Computed values

Crystal, Space group, Case, Theory, Remark, Defect formation energy [eV]
Y2PtSi3, #69, "neutral Y-site vacancy (next to 4 Pt and 8 Si), 24 atoms per supercell, pure elements as reference", OFR2, doubtful: it includes the strain energy of another functional's geometry, 4.29
LiFeO3, P1, "neutral O vacancy (site 6 of 6), 30-atom cell, from the pure elements", r²SCAN+rVV10, not the ground state; doubtful: it includes the strain energy of another functional's geometry, 1.77
FeIr4Al3, #123, "neutral Fe-site vacancy, 32 atoms per supercell, pure elements as reference", PBEsol, -, 0.48
MgTiFe4, #216, "neutral Ti-site vacancy, 24 atoms per supercell, pure elements as reference", PBEsol, doubtful, 4.32
RbPt2Se3, #166, "neutral Pt-site vacancy (4-fold site), 24 atoms per supercell, pure elements as reference", PBEsol, -, 1.78
Mn6FeGaN2, Fm-3m, "neutral Ga vacancy, 40-atom cell, from the pure elements", PET-OMat-S (machine-learned potential), -, 2.06
La5Tl3, #15, "neutral La antisite on the Tl site (next to 8 La and 2 Tl), Tl-rich environment, 32 atoms per supercell", HSE06, doubtful: it includes the strain energy of another functional's geometry, 2.21
Na4Ag2SbBi, Amm2, "neutral Ag vacancy, 32-atom cell, from the pure elements", PET-OMat-S (machine-learned potential), -, 0.69